the gas-phase dissociation SnCl2(PMe3) → SnCl(PMe3) + Cl by CCSD(T)//ωB97X-D3(BJ) (remark: not checked against measurements) -> energy required to break the bond at T = 0 K 3.99 eV
gas-phase loss of THF from Co(CO)(NO)(thf), thf: tetrahydrofuran by B2GP-PLYP-D3(BJ)//ωB97X-D3(BJ) (remark: not checked against measurements) -> energy required to break the bond at T = 0 K 0.57 eV
gas-phase dissociation V(NtBu)F3 → VF3 + NtBu by r²SCAN-D4//ωB97X-D3(BJ) (remark: not checked against measurements) -> energy required to break the bond at T = 0 K 4.20 eV
gas-phase dissociation Ti(NHtBu)(OMe)3 → Ti(NHtBu)(OMe)2 + OCH3 by ωB97M-V//ωB97X-D3(BJ) (remark: not checked against measurements) -> energy required to break the bond at T = 0 K 3.91 eV
gas-phase dissociation Te(NH2)(OtBu) → Te(NH2) + OtBu by r²SCAN-D4//ωB97X-D3(BJ) (remark: not checked against measurements) -> energy required to break the bond at T = 0 K 2.21 eV